Calculated properties

[rev-vdW-DF2//r²SCAN+rVV10] TiN(111) covered by a complete O layer continuing the N sublattice, with H on one third of the O atoms, inhibitor layer of butylphosphonic acid (bound by BuPO3H2 → BuPO3H2*), 1.62 nm² surface unit cell (remark: r2SCAN+rVV10 missed its lab check on layers' densities and losses): ΔE per molecule added, θ = 3.7 → 4.3 nm⁻² = -1.88 eV, ΔE per molecule added, θ = 4.3 → 4.9 nm⁻² = -1.13 eV, ΔE per molecule added, θ = 4.9 → 5.5 nm⁻² = 0.21 eV
[rev-vdW-DF2//r²SCAN+rVV10] α-quartz SiO2(0001) with 9.7 OH per nm², all in geminal Si(OH)2 pairs, etch step (*O)2Si(OH)2 + HF(g) → (*O)SiF(OH)2 + *OH (HF breaking the Si-O back bond, with a neighbouring group of the surface as the proton's relay), surface unit cell of 1.44 nm² (remark: r2SCAN+rVV10 missed its lab check on barriers; a higher saddle may lie on the way): forward activation barrier starting from the adsorbed reactant = 1.79 eV, transition state energy with respect to the separated reactants = 1.25 eV, barrier height for the reverse reaction = 0.66 eV
[RPBE] RuAl (Pm-3m, no. 221), off-center B_Ru (remark: not checked against measurements): E_f − E_f,min for B sites, Ru-rich limit bounded by zero native defect formation energy = 2.21 eV, E_f − E_f,min for B sites, Al-rich limit bounded by zero native defect formation energy = 0.86 eV, formation energy relative to the most stable B site, at the midpoint of the chemical potential range = 1.38 eV
[HSE06 on r²SCAN geometries] Si:Sb (Fd-3m, 3.12 at.% substitutional, N_Sb = 1.5×10²¹ cm⁻³), periodically repeated neutral dopants, lattice constants fixed at the undoped r2SCAN values, no SOC (remark: this method missed its lab check): m*_opt (undoped host, rigid bands, same electron concentration) = 0.359 mₑ, unscreened free-carrier plasma energy from rigid filling of the undoped host's conduction bands to the same electron concentration = 2.44 eV